Computed values

Compound  Case  Functional  Remark  Result
the reaction SiH3Cl* → SiH3* + Cl* on Si-terminated PtSi(011) (axes b < a < c) precovered with 15.8 Si per nm²  1.58 nm² cell  harmonic transition-state theory on RPBE//rev-vdW-DF2  the search may have missed a lower arrangement of the layer; the reactant is unbound in this method, so this means little  log10 of the forward rate constant in s⁻¹ (200 °C) 6.2; log10 of the forward rate constant in s⁻¹ (300 °C) 7.1; log10 of the forward rate constant in s⁻¹ (400 °C) 7.7
substitutional S on the O site near the interface of amorphous HfO2 on monolayer MoS2  1.4 Å into the amorphous HfO2 from interface 2, at a site bonded to 3 Hf  TASK  one site in one model; a metastable level in HSE06; the glass itself may hold the carrier; includes a wider rearrangement of the stack; not converged with the cell's size; an unsure charge correction; the same calculation in HSE06 missed its lab check  transition level above valence band of monolayer MoS2 (+6/+5) 0.28 eV
clean Ge(100)-p(2×2) surface with asymmetric dimers  Ta atom (in C8H24N4Ta; bonded to 4 N, and to Ge of the surface) of the adsorbed product of the step Ta(NMe2)5 → Ta(NMe2)4* + NMe2*, coverage 0.78 per nm²  r²SCAN ΔSCF on r²SCAN+rVV10 geometries  not checked against measurements; the product may have lower forms; less sure, as electrons probably drifted into a level that the hole pulls down; less sure for a transition metal in a compound  core-level Ta 4f7/2 binding-energy shift (relative to Ta bonded to 5 N in gaseous Ta(NMe2)5) 0.27 eV; final-state (screening) part of the Ta 4f7/2 shift (relative to Ta bonded to 5 N in gaseous Ta(NMe2)5) -1.96 eV
SiH2Cl2 adsorbed on the CH3O-precovered Si-terminated NbSi2(10-12) surface (7.8 CH3O/nm²)  1.53 nm² cell  rev-vdW-DF2  this method missed its lab check on clean surfaces; the surface itself rearranges; an adsorbed state may be short-lived; it may split as it lands  adsorption energy (negative if bound) -0.28 eV
bare Cu(111)  Sc atom (bonded to H and 11 C, and to Cu of the surface) of intact adsorbed ScCp3, coverage 1.14 per nm²  RPBE ΔSCF on r²SCAN+rVV10 geometries  its lab check passed, but had no case like this; partly dissociated, with a bond stretched by over 18%; its calibration, in a metal, may not carry over; less sure for a transition metal in a compound  core-level Sc 2p3/2 binding energy (from the Fermi level, calibrated to one measured line) 399.41 eV
encounter complex in the gas-phase protolytic reaction of TaBr5 with H2O2 yielding Ta(OOH)Br4 and HBr  singlet  ωB97X-D3(BJ)  -  Ta-Br distance (bond that the reaction breaks) 2.52 Å; Ta-Br Mayer bond order (bond that the reaction breaks) 1.01; H-O distance (bond that the reaction breaks) 0.98 Å; H-O Mayer bond order (bond that the reaction breaks) 0.93; Ta-O distance (bond that the reaction forms) 2.34 Å; Ta-O Mayer bond order (bond that the reaction forms) 0.37
amorphous In-Ga mixed oxide with a molar In-to-Ga ratio of 1:2  O atom (bonded to 1 In and 3 Ga; 3.13 Å from the defect) at an O vacancy (charge 0; the missing O was bonded to 3 In and 1 Ga; nearest metals Ga at 1.8 Å, In at 2.0 Å, In at 2.0 Å, In at 2.8 Å and In at 3.6 Å)  r²SCAN  not checked against measurements; a learned potential made the glass; with the core hole its sign may differ  initial-state O 1s binding-energy shift (relative to its element's mean in the defect-free film) 0.03 eV; initial-state O 1s binding-energy shift (relative to the same atom without the defect) -0.03 eV
amorphous 10:1:1 indium-gallium-zinc oxide  O atom (bonded to 2 Ga and 1 Zn; 2.88 Å from the defect) at interstitial H (charge -1; as H on metal; nearest metals In at 1.9 Å, In at 2.1 Å, Ga at 2.3 Å, Ga at 2.6 Å and In at 2.8 Å)  r²SCAN  not checked against measurements; a learned potential made the glass; usually not the lowest form at this charge; without the cell's charged background, about 0.2 eV higher per unit of positive charge; with the core hole its sign may differ  initial-state O 1s binding-energy shift (relative to its element's mean in the defect-free film) -0.02 eV; initial-state O 1s binding-energy shift (relative to the same atom without the defect) -0.32 eV